Crystal  Symmetry  Case  Theory  Average volume per atom [Å^3/atom]
Si4GeSn3  No. 35  +0.8% biaxial strain parallel to (001)  DFT-PBEsol  25.5
W3Mo2  C2/m  -1.6% biaxial strain in the (001) plane  PET-OMat-S (machine-learned potential)  15.7